DFT results

Crystal  Space group  Theory  Mean radius of the first coordination shell around the bromine site [Å]
KSnBrI2  P21/m  rVV10  2.708